Simulation summary

Σ21 (111) twist grain boundary in fcc Cu by GGA-PBEsol (remark: not checked against measurements) -> ideal work of separation 2.90 J/m²
breaking of the Si–O bond by aqueous H3PO4 in a Si(NH2)3-OSiH3 cluster representing silicon oxynitride, 1 M etchant, 3 more waters treated explicitly, associative channel by LC-ωPBE-D3(BJ)/SMD//B3LYP-D4 (remark: this method missed its lab check; probably overstates the barrier, as another protonated group would leave first) -> effective activation Gibbs energy at 25 °C (maximum rise above the lowest preceding minimum, reactants and off-path minima included) 124.2 kJ mol⁻¹, log10 of the Eyring rate constant per bond (s⁻¹) at 25 °C and 1 M etchant -9.0
180° ferroelectric domain wall lying in the (11-20) plane of wurtzite Al0.750In0.250N, armchair inversion domain boundary, single random configuration of 240 sites by r2SCAN on r2SCAN+rVV10 geometries (remark: not checked against measurements) -> wall energy 296 mJ/m², mean barrier for uniform one-step translation of the domain wall without kinks or nuclei 290 mJ/m²
β-Si3N4 (space group P63/m), point defect N_{Si}, M_tot = 1 μ_B at q = 0, M_tot = 0 μ_B at q = -1, metastable state at q = -1 by DD-r2SCAN (remark: such values missed their lab check) -> spectral width of the emission at T = 0 K (e⁻ capture, initial q = 0) 0.53 eV, luminescence band width at 0 K for capture of a hole by the defect with charge -1 0.55 eV